monoclinic In3AlCa2O8 (No. 6) was studied in r2SCAN+D4 (remark: doubtful: it includes the strain energy of another functional's geometry), where its E_mix (ref. CaAl2O4 and CaIn2O4, both P21/m) equals 36.44 meV/atom.